{"compound": "ordered Ta₀.₅Nb₀.₅C", "space_group": "R3̄m", "system": "(101̄4) slab", "method": "r²SCAN", "surface energy [J/m²]": 1.62}
{"compound": "In₅RhCe", "space_group": "P4/mmm", "system": "(100) slab", "method": "r²SCAN", "surface energy [J/m²]": 0.99}
{"compound": "LiF", "space_group": "Fm-3m", "system": "(100) surface", "experiment": "surface energy 0.34 J/m² (single crystal, (100) face, low temperature, cleavage)", "method": "r2SCAN+rVV10", "surface energy [J/m²]": 0.54}
{"compound": "Cr₇Sr₈TeO₃₂", "space_group": "P1", "system": "(011) slab, no spin", "method": "r²SCAN", "surface energy [J/m²]": 0.39}
{"compound": "GaNdSb₂", "space_group": "I4̄2d", "system": "(118) slab", "method": "r2SCAN+rVV10", "surface energy [J/m²]": 0.91}
{"compound": "MoTa₁₁Si₂₄", "space_group": "C2", "system": "(221̄) slab", "method": "r²SCAN", "surface energy [J/m²]": 2.28}
{"compound": "Sc₁₇CaB₃₆", "space_group": "R3̄m", "system": "(112̄3) slab", "method": "r²SCAN", "surface energy [J/m²]": 2.65}
{"compound": "Al₃PtZr₂", "space_group": "R3̄m", "system": "(101̄1) slab", "method": "r²SCAN", "surface energy [J/m²]": 1.86}
{"compound": "Cr₂SiO₈", "space_group": "P3̄", "system": "(0001) slab, no spin", "method": "r2SCAN+rVV10", "surface energy [J/m²]": 0.16}
{"compound": "SnIn₆Pt₂Ce", "space_group": "I4/mmm", "system": "(116) slab", "method": "RPBE", "surface energy [J/m²]": 0.62}
{"compound": "MgZn2O3", "space_group": "Imm2", "system": "(010) surface", "method": "r²SCAN", "surface energy [J/m²]": 1.17}
{"compound": "SnInSb", "space_group": "P3m1", "system": "(022̄1) slab", "method": "RPBE", "remark": "perhaps lowered by a distortion", "surface energy [J/m²]": 0.21}
{"compound": "ordered Zr₀.₅Ti₀.₅Co₂", "space_group": "F4̄3m", "system": "(331) slab", "method": "r²SCAN", "surface energy [J/m²]": 2.47}
{"compound": "Ga₂Pd₃Ba", "space_group": "P6/mmm", "system": "(112̄1) slab", "method": "r²SCAN", "surface energy [J/m²]": 1.01}
{"compound": "InZnAgTe₃", "space_group": "C222₁", "system": "(150) slab", "method": "r2SCAN+rVV10", "surface energy [J/m²]": 0.47}
{"compound": "GePN3", "space_group": "P21", "system": "(10-1) surface", "method": "r²SCAN", "surface energy [J/m²]": 1.36}
{"compound": "wurtzite indium phosphide", "space_group": "P6₃mc", "system": "(101̄3) slab", "experiment": "InP (F-43m): surface energy 0.86 J/m² (single crystal, (110) face, indentation bend fracture)", "method": "r2SCAN+rVV10", "surface energy [J/m²]": 0.93}
{"compound": "InIr₂La₂", "space_group": "C2/c", "system": "(101) slab", "method": "r²SCAN", "surface energy [J/m²]": 0.96}
{"compound": "Fe3Ge", "space_group": "Fm-3m", "system": "(110) surface", "method": "r²SCAN", "surface energy [J/m²]": 1.70}
{"compound": "potassium aluminum sulfate", "space_group": "P3̄m1", "system": "(112̄2) slab", "method": "r²SCAN", "remark": "perhaps lowered by a distortion", "surface energy [J/m²]": 0.42}
{"compound": "Cu₅PdLa₂", "space_group": "Cmcm", "system": "(150) slab", "method": "r²SCAN", "surface energy [J/m²]": 1.01}
{"compound": "Nd2Nb3Si4", "space_group": "Pnma", "system": "(001) surface", "method": "r²SCAN", "surface energy [J/m²]": 1.79}
{"compound": "erbium selenite", "space_group": "P1̄", "system": "(100) slab", "method": "r²SCAN", "surface energy [J/m²]": 0.41}
{"compound": "BaSm2Se4", "space_group": "Pnma", "system": "(001) surface", "method": "r2SCAN+rVV10", "surface energy [J/m²]": 0.68}
{"compound": "Al₂NiGd", "space_group": "Cmcm", "system": "(041) slab", "method": "r²SCAN", "surface energy [J/m²]": 1.46}
{"compound": "Sn₂Ba", "space_group": "P3̄m1", "system": "(112̄2) slab", "method": "r2SCAN+rVV10", "surface energy [J/m²]": 0.63}
{"compound": "Au₂ZnF₈", "space_group": "P2₁/c", "system": "(010) slab", "method": "r2SCAN+rVV10", "surface energy [J/m²]": 0.39}
{"compound": "ScNbNi2Sn2", "space_group": "R3m", "system": "(11-20) surface, no spin", "method": "r²SCAN", "surface energy [J/m²]": 1.95}
{"compound": "Sc₃AsTe", "space_group": "P2₁/m", "system": "(001) slab", "method": "r2SCAN+rVV10", "surface energy [J/m²]": 1.01}
{"compound": "Nb5Ge", "space_group": "Cmmm", "system": "(131) surface", "method": "DFT-LDA", "surface energy [J/m²]": 2.23}
{"compound": "MgCu₂O₄", "space_group": "I4₁/amd", "system": "(001) slab", "method": "r2SCAN+U+rVV10", "surface energy [J/m²]": 0.96}
{"compound": "hollandite-type manganese dioxide", "system": "(310) slab", "method": "r²SCAN", "surface energy [J/m²]": 1.11}